First-principles data

With PET-OMat-S+D3(BJ) (machine-learned potential), we obtain for barium strontium hafnium oxide (BaSrHf2O6) [P4/mmm, #123] (-0.8% biaxial strain in the (110) plane) an energy relative to the unstrained structure of 0.667 meV/atom and an average of the two in-plane principal stresses (tension taken as positive) of -2.678 GPa.
Calculations on ferroelectric LiTaO3 [R3c, #161] (+3.6% biaxial strain in the (0001) plane, other dimensions held) with PET-OMat-S (machine-learned potential) yield an energy relative to the unstrained structure of 19.62 meV/atom and an average of the two in-plane principal stresses (tension taken as positive) of 7.137 GPa.
With DFT (PBE), we obtain for tin mercury sulfide (SnHgS2) [P4/mmm, #123] an electronic density of states near the Fermi level (within about 0.2 eV) of 0.229 states/eV per atom.
With MACE-MPA-0 (machine-learned potential), we obtain for iridium cobalt nickel silicide (IrCoNi6Si8) [Pm, #6] (remark: without LO-TO splitting) a top zone-centre optical mode of 398 cm⁻¹.
Calculations on an isolated sheet of ordered W0.5Mo0.5Te2 (+6% uniaxial strain along a shortest lattice vector, other dimensions held) with DFT (PBE) yield a harmonic mean of the directional hole effective masses of 0.498 m₀ and a uniaxial stress (tension positive) of 4.014 N/m.
With PET-OMat-S (machine-learned potential), we obtain for Cd2Hg2S3Se [P3m1, #156] (+2% biaxial strain in the (10-10) plane) a lowest ω_opt(Γ) (< 0 if imaginary) of 23.89 cm⁻¹.
Calculations on intermetallic AgCuAl2 [P4mm, #99] (+3% uniaxial strain along [100]) with PET-OMat-S (machine-learned potential) yield a mean atomic volume of 16 Å³/atom.
With GLLB-SC, we obtain for ordered Zr0.5Hf0.5Se2 [P-4m2, #115] a calculated smallest direct gap of 1.121 eV.
With rev-vdW-DF2, we obtain for Sc2Ge2Te5 [P-3m1, #164] (+3% biaxial strain in the (0001) plane, other dimensions held) a harmonic mean of the directional hole effective masses of 0.841 m₀, an energy relative to the unstrained structure of 14.05 meV/atom and an average of the two in-plane principal stresses (tension taken as positive) of 2.512 GPa.
With rev-vdW-DF2, we obtain for HfZrN2 [P4/mmm] an electronic density of states near the Fermi level (within about 0.2 eV) of 0.311 states/eV per atom and a mean carrier speed at the Fermi energy of 10.09 10⁵ m/s.
With MACE-MPA-0 (machine-learned potential), we obtain for rubidium sodium lead chloride (RbNaPb2Cl6) [P4/mmm, #123] a mean atomic volume of 37 Å³/atom.
Calculations on Sc2In2Al3N7 [R3m] with SevenNet-0 (machine-learned potential) (remark: without LO-TO splitting) yield a top zone-centre optical mode of 681 cm⁻¹.
Calculations on an isolated sheet of BiSbSeTe2 (-1.5% uniaxial strain along a shortest lattice vector) with DFT (PBEsol) yield an in-plane lateral strain of 0.355 %.
Calculations on Ga2AlAs3 [P3m1] with GW (G0W0 from PBE) yield a calculated electronic band gap of 1.6 eV.
Calculations on tin cadmium oxide (Sn2CdO3) [P4/nmm, #129] with rev-vdW-DF2 yield a crystallographic density Dx of 5.789 g/cc, a nearest-neighbor distance averaged over all atoms of 2.244 Å, an a-axis length of 4.000 Å, a c lattice constant of 14.26 Å and a mean Cd-site bond distance (CN = 4) of 2.186 Å.
Calculations on ordered Sn0.5Si4.5C [Cm, #8] (-1% uniaxial strain along [010]) with PET-OMat-S (machine-learned potential) yield an energy relative to the unstrained structure of 0.696 meV/atom and a uniaxial stress (tension positive) of -1.289 GPa.
With MACE-MPA-0 (machine-learned potential), we obtain for intermetallic TaNb2MoCo8 [P-4m2, #115] an enthalpy of formation of -0.1 eV/atom.
With SevenNet-0 (machine-learned potential), we obtain for intermetallic ZnLiAl [P4mm, #99] a mean atomic volume of 17 Å³/atom.
Calculations on MgSO [R3m] (+1.6% biaxial strain in the (0001) plane) with r2SCAN+rVV10 yield a mean atomic volume of 15 Å³/atom.
With PET-OMAD-S+D3(BJ) (machine-learned potential), we obtain for Sn3S5Se [P3m1, #156] (-2.25% biaxial strain in the (0001) plane) a mean atomic volume of 21 Å³/atom.
Calculations on ZrSi5N8 [R-3m, #166] with GFN1-xTB (tight binding) yield a lowest ω_opt(Γ) (< 0 if imaginary) of 154.2 cm⁻¹.
With DFT (PBE), we obtain for ReSTe [F-43m, #216] a lowest ω_opt(Γ) (< 0 if imaginary) of 85.62 cm⁻¹.
Calculations on ordered Nb0.25Ta0.75 [P4/mmm, #123] with SevenNet-0 (machine-learned potential) yield a lowest ω_opt(Γ) (< 0 if imaginary) of 62.09 cm⁻¹.
With PBE+U, we obtain for Cs2NaVO4 [P21/m] an enthalpy of formation of -2.3 eV/atom.